Computed values

rev-vdW-DF2 run on CH3C(CH)CH2* on Al/Rh-terminated RhAl(110) (remark: this method missed its lab check) finished: formation energy referenced to gas-phase CH4 and H2 = 3.59 eV
PBE0-D3(BJ) run on gaseous Cr(CO)5(thf), thf: tetrahydrofuran finished: magnitude of the dipole moment = 6.41 D, HOMO eigenvalue = -6.29 eV, theoretical HOMO–LUMO gap = 4.52 eV, zero-point correction = 426.6 kJ mol⁻¹, absolute entropy at 298 K (standard state) = 563 J/(mol K), calculated harmonic wavenumber of the strongest IR absorption band = 2057 cm^-1
optB88-vdW//r2SCAN+rVV10 run on amorphous SiO2 surface bearing 4.1 OH groups per nm², reaction O-H* + Ru(chd)(CO)3 → O-Ru(CO)3(chd·H)* (Ru(chd)(CO)3 = tricarbonyl(1,3-cyclohexadiene)ruthenium) at a full inhibitor layer of trimethoxy(propyl)silane (bound by Si(nPr)(OMe)3 + H* → SiC5H13O2* + CH4O; 2.8 per nm²), less one molecule per cell,, 1.45 nm² of surface per supercell (remark: not checked against measurements; one patch of a glass that a learned potential made; the slab has a lower form) finished: TS energy relative to separated reactants = 0.65 eV, energy barrier with respect to the adsorbed state = 1.63 eV, TS energy on the inhibited surface relative to that on the uninhibited surface, each at its best site = 1.00 eV, ΔEr for forming the adsorbed products from the non-interacting reactants = 0.34 eV
transition-state theory on HSE06-D3(BJ)//r2SCAN+rVV10 run on amorphous Ta2O5 with 4.7 OH per nm², reaction [C2H3O2]* + Ru(tmm)(CO)3 → [C2H3O2]Ru(tmm)(CO)2* + CO (Ru(tmm)(CO)3 = tricarbonyl(trimethylenemethane)ruthenium) at a full inhibitor layer of acetic acid (bound by AcOH + OH* → C2H3O2* + H2O; 3.9 per nm²), less one molecule per cell,, 1.27 nm² cell, gas at 10 Pa (remark: not checked against measurements; from a constrained structure, not a true saddle; one patch of a glass that a learned potential made; the slab has a lower form; with estimated vibrations) finished: Arrhenius activation energy for reaction from the adsorbed state (250 °C) = 1.79 eV, decadic logarithm of the rate coefficient in s⁻¹ for reaction out of the adsorbed state at 250 °C = -4.6, log10 of the back-reaction rate constant in s⁻¹ at 250 °C = 8.3, log10 of the reaction probability per surface collision at 250 °C = -11.2
r2SCAN meta-GGA run on Ca-doped polar orthorhombic ZrO2 (Pca2₁) with Ca on 3.12% of cation sites and charge-compensating vacancies on 1.56% of O sites, biaxially strained (-1%) (001) film, single Zr31CaO63 SQS, coherent polarization reversal by exchange of the polar and nonpolar spacer layers (remark: the same calculation in r2SCAN+rVV10 missed its lab check; real films switch at far lower fields) finished: intrinsic coercive field for forward switching, from the steepest slope of the energy path = 8.0 MV/cm, intrinsic coercive field from the maximum slope of the switching path, backward = 6.9 MV/cm
B2GP-PLYP-D3(BJ)//ωB97X-D3(BJ) run on electron-induced dipolar dissociation of gaseous NF2Br into Br⁻ and NF2⁺ (remark: not checked against measurements) finished: 0 K thermochemical threshold energy = 9.33 eV
RPBE//rev-vdW-DF2 run on NH3* → NH2* + H* on Mo(110) precovered with 2.9 (CH3)3CN/nm², slab area 1.75 × 10⁻¹⁴ cm² per cell (remark: not checked against measurements) finished: ΔEr (each adsorbed species calculated separately) = -0.88 eV
ωB97M-V/SMD//B3LYP-D4 with 12 explicit outer waters plus a DLPNO-CCSD(T) correction found without them run on solution-phase reaction C2H4O3 + [SiO2(OH)2]²⁻ → H2O + [SiO(C2H2O3)(OH)2]²⁻ (solvent: water), ligand, in any protonation state: glycolate (remark: not checked against measurements, and ωB97M-V/SMD's mean absolute error on binding constants is 1.8 log units) finished: decimal logarithm of the equilibrium constant K at 25 °C = 7.2
binary-encounter-Bethe (BEB) theory on Hartree-Fock orbitals with an ωB97M-V threshold run on gaseous InI, name: indium monoiodide (remark: not checked against measurements) finished: maximum total ionisation cross section by electron impact = 10.1 Å², electron impact energy at maximum σ_ion = 54 eV
scalar-relativistic LDA run on isolated neutral Ne–Xe atom pair, state: lowest found, energy reference: free atoms (remark: the same calculation in r2SCAN missed its lab check on noble gases' repulsion below 80 eV) finished: interaction potential at an internuclear distance of 3 Å = 0.002 eV, interaction potential at an internuclear distance of 3.25 Å = -0.024 eV
HISS run on oxygen vacancy (V_O) close to the interface between amorphous Al2O3 and amorphous InGa3Zn2O8, distance to interface 1 = 3.0 Å, in a-Al2O3, Al coordination number 3 (remark: one site in one model; a nearby site is lower; a lower state of another sort isn't counted; a lower structure may be missing; the same calculation in HSE06 missed its lab check) finished: +2/0 CTL referenced to the VBM of amorphous InGa3Zn2O8 = 3.53 eV
RPBE//rev-vdW-DF2 run on loss of a C atom from CH3C* to the Si-terminated Mo5Si3(110) surface, leaving CH3* + C* finished: activation energy (Ea) relative to the adsorbed reactant state = 2.60 eV
r2SCAN meta-GGA run on polar orthorhombic (Pca21) Hf0.5Zr0.5O2 with Te on 12.5% of the cation sites, 0 GPa, one Hf14Zr14Te4O64 quasirandom supercell, spatially uniform +P to −P switching, tetragonal pathway (remark: not checked against measurements; the tetragonal structure is distorted) finished: ferroelectric switching energy barrier = 72.7 meV per formula unit, end-point energy difference of the switching path (final minus initial) at fixed dopant arrangement = 1.3 meV per formula unit, ferroelectric polarization Ps along c, half of the total reversal 2P_s = 42.1 μC/cm2
harmonic transition-state theory on optB88-vdW//rev-vdW-DF2 run on cleavage of one O atom from adsorbed CH3CCHC(CH2)O to form CH3CCHCCH2* and O* on the Sc/Si termination of ScSi(010) (axes chosen so that c < a < b) (remark: the same calculation in rev-vdW-DF2 missed its lab check on barriers) finished: base-10 logarithm of the forward reaction rate constant in s⁻¹ at 200 °C = 3.4, base-10 logarithm of the forward reaction rate constant in s⁻¹ at 300 °C = 5.1, base-10 logarithm of the forward reaction rate constant in s⁻¹ at 400 °C = 6.3
transition-state theory on r2SCAN-D4//PBE0-D3(BJ) run on the gas-phase reaction In(dmap)3 + H2O → In(OH)(dmap)2 + Hdmap, dmap: 1-dimethylamino-2-propoxo (remark: not checked against measurements; the saddle lies below the separated products; the reactants first form a complex; the barrier from the reactants' complex may be much higher) finished: log10 of the effective first-order rate constant in s⁻¹ for 100 Pa of coreactant at 200 °C = 4.4, log10 of the effective first-order rate constant in s⁻¹ for 100 Pa of coreactant at 300 °C = 4.0, log10 of the effective first-order rate constant in s⁻¹ for 100 Pa of coreactant at 400 °C = 3.7
r2SCAN + T-matrix and Boltzmann transport run on cubic boron phosphide, interstitial H, 1×10²⁰ cm⁻³ of defects in the -1 charge state, neglecting phonon-carrier scattering (remark: this method missed its lab check on dopants that give free carriers) finished: phonon thermal conductivity at 300 K including only the defect's force-constant perturbation and not its mass = 292 W/mK
scalar-relativistic r2SCAN run on isolated neutral H–Ca atom pair, lowest state found, impact parameter b = 0, vs. Ecm (remark: not checked against measurements) finished: distance of closest approach at 1 eV = 1.288 angstrom, distance of closest approach at 3 eV = 1.164 angstrom, distance of closest approach at 10 eV = 0.925 angstrom, distance of closest approach at 30 eV = 0.671 angstrom, distance of closest approach at 100 eV = 0.4431 angstrom, distance of closest approach at 300 eV = 0.272 angstrom
PBEsol ΔSCF on r2SCAN+rVV10 geometries run on gaseous dicobalt hexacarbonyl tert-butylacetylene (CCTBA), C atom (bonded to O and Co; one of 6 alike), single molecule in vacuum finished: vacuum-referenced C 1s core-level binding energy calibrated against one experimental peak = 293.17 eV, C 1s binding energy shift relative to C bonded to 4 H in gas-phase CH4 = 2.33 eV
HSE06 ΔSCF on r2SCAN+rVV10 geometries run on β-Si3N4 (0001) facet functionalized with NH2 at 6.0/nm² and NH at 6.0/nm², C atom (bonded to 2 H, C and Zn; one of 2 alike) of intact adsorbed ZnEt2, surface coverage 0.67 nm⁻² (remark: not checked against measurements) finished: core-level C 1s binding-energy shift (relative to C bonded to 2 H, C and Zn in gaseous ZnEt2) = -2.23 eV
r2SCAN meta-GGA run on low-density amorphous InGaZnO4 (5.53 g/cm³), Zn atom (with a share of the trapped electrons; neighbours O at 1.98, 2.20 and 2.23 Å; nearest metal Ga at 2.42 Å; 1.77 Å from the defect) at an O vacancy (charge 0; the missing O was bonded to 1 Ga and 2 Zn; nearest metals Ga at 1.4 Å, Zn at 1.8 Å, Ga at 2.9 Å, Zn at 3.1 Å and Ga at 3.8 Å) (remark: a learned potential made the glass) finished: defect-induced increase in the s-electron population of the atom's sphere = 0.10
HSE06 hybrid DFT run on α2-Au3Zn, structure relaxed with r2SCAN, axes chosen so that a > b > c finished: G/A (ballistic) across (001) = 0.362 ×10¹⁵ S/m², G/A (ballistic) across (100) = 0.308 ×10¹⁵ S/m², G/A (ballistic) across (010) = 0.372 ×10¹⁵ S/m², G/A (ballistic) across (110) = 0.372 ×10¹⁵ S/m², G/A (ballistic) across (101) = 0.362 ×10¹⁵ S/m², G/A (ballistic) across (011) = 0.381 ×10¹⁵ S/m²
LAK run on an O vacancy in a stack of monoclinic HfO2(010) between Mo(110) electrodes with 5.6 more O per nm², 4.5 Å from the electrode's outer plane at interface 1, in the monoclinic HfO2, at a site bonded to 3 Hf, 9.4×10¹³ per cm² (remark: one site in one model) finished: defect charge state q at the Fermi level of the electrode = 2 e, number of electrons the electrode gains from the defect, from Bader analysis = 0.98
r2SCAN+rVV10 run on isolated Ru adatom on Cu(111) under 3% biaxial compressive strain (remark: this method missed its lab check on metal adatoms) finished: adsorption energy relative to the free atom (negative = bound) = -3.452 eV
DFT (PBEsol) run on Mg/V co-substituted wurtzite AlN with cation-site fractions of 16.7% Mg and 8.33% V, cell and ions relaxed to zero stress, one Al36Mg8V4N48 SQS cell, single ferroelectric domain (remark: the same calculation in r2SCAN+rVV10 missed its lab check) finished: 33 component of the piezoelectric strain tensor d = 9.1 pm/V, 31 component of the piezoelectric strain tensor d = -3.5 pm/V, 15 component of the piezoelectric strain tensor d = -2.9 pm/V, thin-film piezoelectric coefficient d33,f along c, substrate-clamped = 6.28 pm/V
HSE06 + transition-state theory with r2SCAN prefactors run on O-site vacancy in 2:1 In:Zn amorphous oxide (cation atomic ratio) (remark: a learned potential made the glass; not checked against measurements) finished: standard deviation among samples of the activation energy of the defect diffusivity D, charge +2, 100 to 400 °C = 0.25 eV
ωB97M-V//ωB97X-D3(BJ) run on dissociative electron ionisation of an isolated NbO(OH)3 molecule giving neutral Nb(OH)3, O⁺ and 2 outgoing electrons (remark: not checked against measurements; a ground state's spin is unsure) finished: 0 K thermochemical threshold energy = 21.44 eV
PBEsol on HSE06 geometries run on 4H-silicon carbide, Si-site Cu, 4H polytype, charge 0, spin 3/2, on the hexagonal site of Si, about C3v symmetry, nucleus: C with 4 Si at 1.88 to 1.90 Å, 4.77 Å from the atom with the most spin, mean of 3 alike finished: ¹³C Fermi contact term a = 2.79 MHz, ¹³C anisotropic hyperfine parameter b (A∥ = a + 2b) = 1.13 MHz, spin-up minus spin-down electron count in the atom's Voronoi cell = 0.031 electrons
DD-PBE0 on HSE06 geometries run on Si2N2O (Cmc21), vacancy of N next to interstitial H, charge -1, spin 1/2, about C1 symmetry, nucleus: Si with 1 O at 1.65 Å, 2 N at 1.75 to 1.77 Å and 1 Si at 2.52 Å, 3.11 Å from the atom with the most spin (remark: this charge is never the stable one) finished: spin-up minus spin-down electron count in the atom's Voronoi cell = 0.145 electrons
r2SCAN meta-GGA run on Al3Pt2 (#164), off-center Cl on the Al site, Al sublattice, 2d sites finished: point-defect relaxation volume from a 180-site supercell calculation = 10.5 Å³, shortest defect–Al distance = 2.33 angstrom, off-centre displacement of the Cl defect atom from its site = 1.03 angstrom, Bader charge of the Cl defect atom = -0.70 e
DD-r2SCAN run on beta-gallia, interstitial N, spin state with total moment 1 μB for defect charge 0 and 0 μB for defect charge -1, metastable form of the defect at charge 0 (remark: the carrier changes its orbital on the way; the host also self-traps holes; such barriers missed their lab check, and real ones can be far lower) finished: hole capture barrier from Marcus theory (initial charge state -1) = 0.41 eV
B3LYP-D4/C-PCM run on sixth transition state in the aqueous cleavage of the Si-N bond of Si(NH2)F2-NHSiH3 (a cluster model of silicon nitride) by F⁻, 3 further explicit waters, etchant at 1 mol/L, associative path; at this point: H transfer finished: Si–N distance to the leaving group = 2.027 angstrom, magnitude of the imaginary vibrational frequency = 1017 cm^-1
PBE0-D3(BJ)//ωB97X-D3(BJ) run on electron-induced dipolar dissociation of gaseous SiH3(NSi2H6) into H⁻ and SiH2(NSi2H6)⁺ (remark: not checked against measurements) finished: 0 K thermochemical threshold energy = 9.79 eV